First-principles data

- Ba-Hg-In compound Ba3Hg10In in C2/m: DFT-r2SCAN density of states N(E) averaged over approximately EF ± 0.4 eV 0.485 states/eV per atom
- L12 TaCo3 in Pm-3m, W atom occupying a Ta lattice site, 12.5% W substitution: DFT-r2SCAN density of states N(E) averaged over approximately EF ± 0.4 eV 0.783 states/eV per atom
- Ta-V-Nb compound Ta9V3Nb2 in P1: DFT-HSE06 density of states N(E) averaged over approximately EF ± 0.4 eV 1.105 states/eV per atom, mixing energy relative to Ta6Nb and V6Nb in the R-3 structure 33.35 meV/atom
- silver nickel chromium selenide (Ag2NiCr2Se6) in C2/m, neutral Ni-on-Cr antisite, 33-atom simulation cell: r2SCAN+rVV10 density of states N(E) averaged over approximately EF ± 0.4 eV 0.289 states/eV per atom, spin polarization P close to the Fermi level -18.13 %, total spin magnetic moment of the cell 1.805 μ_B, largest local magnetic moment (spin contribution) 2.991 μ_B
- MnCo2Ge in Fm-3m, As substituting for Mn, 25% As: DFT-PBEsol density of states N(E) averaged over approximately EF ± 0.4 eV 0.500 states/eV per atom, spin polarization P close to the Fermi level 13.12 %, total spin magnetic moment of the cell 18 μ_B, largest local magnetic moment (spin contribution) 3.163 μ_B
- Ba2MgZn3Si4 in P-4m2, Ga substituting for Zn (4-fold site), 1 in 12: DFT-HSE06 density of states N(E) averaged over approximately EF ± 0.4 eV 0.181 states/eV per atom
- Fe3Co4NiB4 in Cmm2, neutral Fe-on-Co antisite (next to 4 B, 3 Co, 5 Fe and 3 Ni), 36-atom cell: HSEsol density of states N(E) averaged over approximately EF ± 0.4 eV 0.245 states/eV per atom, spin polarization P close to the Fermi level -7.49 %, total spin magnetic moment of the cell 44.37 μ_B, largest local magnetic moment (spin contribution) 2.982 μ_B
- cobalt aluminum silicide (Co3AlSi5) in C2/c: DFT-PBEsol density of states N(E) averaged over approximately EF ± 0.4 eV 0.481 states/eV per atom, isotropic shear modulus μ (Hill approximation) 62.53 GPa, Young's modulus (Voigt–Reuss–Hill average) 168.1 GPa, ν_VRH 0.344, polycrystalline longitudinal sound velocity 7.292 km/s, polycrystalline transverse sound velocity 3.553 km/s
- NbV3O8 in Pm: DFT-PBEsol density of states N(E) averaged over approximately EF ± 0.4 eV 0.541 states/eV per atom, spin polarization P close to the Fermi level 84.65 %, largest local magnetic moment (spin contribution) 1.100 μ_B
- Y4Au3Al in Pmm2, neutral Y vacancy (next to 4 Al and 3 Au), 32-atom cell: DFT-r2SCAN density of states N(E) averaged over approximately EF ± 0.4 eV 0.752 states/eV per atom
- Ta-Zn compound TaZn3 in P4/mmm: r2SCAN+SOC density of states N(E) averaged over approximately EF ± 0.4 eV 0.240 states/eV per atom
- double perovskite Ba2CdReO6, Sr atom occupying a Ba lattice site, 1 of 8 replaced: GAM density of states N(E) averaged over approximately EF ± 0.4 eV 0.390 states/eV per atom, spin polarization P close to the Fermi level 75.79 %, total spin magnetic moment of the cell 3.999 μ_B, largest local magnetic moment (spin contribution) 0.749 μ_B
- Sc-Ni-In compound ScNi9In2 in C2/m: DFT-r2SCAN density of states N(E) averaged over approximately EF ± 0.4 eV 0.924 states/eV per atom, spin polarization P close to the Fermi level -40.07 %, largest local magnetic moment (spin contribution) 0.480 μ_B
- Y3PtAl3Ge2 in P-62m: DFT-PBEsol density of states N(E) averaged over approximately EF ± 0.4 eV 0.397 states/eV per atom
- Ta-W-Mo compound TaW2Mo in Fm-3m: BEEF-vdW density of states N(E) averaged over approximately EF ± 0.4 eV 0.450 states/eV per atom
- vanadium titanium molybdenum sulfide (V2TiMoS8) in Pmm2, Pb atom occupying a vanadium lattice site (site 2 of 2), 1 of 4 replaced: rVV10 density of states N(E) averaged over approximately EF ± 0.4 eV 0.531 states/eV per atom, spin polarization P close to the Fermi level 21.51 %, total spin magnetic moment of the cell 2.523 μ_B, largest local magnetic moment (spin contribution) 0.947 μ_B